{"compound": "OH-terminated amorphous Al₂O₃ (7.2 OH nm⁻²)", "system": "Cl atom (bonded to Sn; Cl-Sn 2.39 Å; one of 2 alike) of intact adsorbed SnCl4, 0.90 nm⁻² coverage", "method": "r2SCAN ΔSCF on r2SCAN+rVV10 geometries", "remark": "not checked against measurements; one small patch, and a learned potential made the glass; the surface is metastable, as it has a lower form", "ΔEB(Cl 2p3/2) relative to Sn-bonded Cl in SnCl₄ gas [eV]": -2.40, "Cl 2p3/2 initial-state shift vs. Sn-bound Cl in SnCl₄(g) [eV]": -1.40, "final-state effect on the Cl 2p3/2 core-electron binding energy shift from Cl bonded to Sn in gaseous SnCl₄ [eV]": -1.00}